Calculated properties

- tetragonal Ta₂V₂WMo (space group #99): DFT-r2SCAN (remark: without LO-TO splitting) highest zone-center phonon 285 cm⁻¹